Calculated properties

compound, system, method, remark, result
the reaction Ru(tmm)* → Ru(CH2C(CH)CH2)* + H* on Al/Ru-terminated RuAl(110), tmm: trimethylenemethane, optB88-vdW//rev-vdW-DF2, the same calculation in rev-vdW-DF2 missed its lab check, activation energy (Ea) relative to the adsorbed reactant state 0.33 eV
the reaction HCOOH* → COOH* + H* on Mo(321) precovered with 1.2 C6H6 per nm², 1.67 nm² cell, optB88-vdW//rev-vdW-DF2, the same calculation in rev-vdW-DF2 missed its lab check on clean surfaces' barriers, activation energy (Ea) relative to the adsorbed reactant state 0.36 eV; reverse Ea relative to isolated adsorbed products 0.97 eV
the reaction Ir(CH2CHCHCH2)(Cp)* → Ir(CH2CHCHCH2)* + (Cp)* on Ir(211) precovered with 5.5 H per nm², 1.82 nm² cell, rev-vdW-DF2, "this method missed its lab check on clean surfaces' barriers; the barrier may be far too high, as the path may not begin at the reactant's lowest pose; DFT didn't follow the whole path", activation energy (Ea) relative to the adsorbed reactant state 1.52 eV; saddle-point energy with respect to the gaseous reactant -1.80 eV
the reaction Ru(acac)2(CO)2* → Ru(CH3C(O)CHC(CH2)O)(acac)(CO)2* + H* on Ru(10-15), acac: acetylacetonate, RPBE//rev-vdW-DF2, "the barrier may be far too high, as the path may not begin at the reactant's lowest pose", activation energy (Ea) relative to the adsorbed reactant state 1.11 eV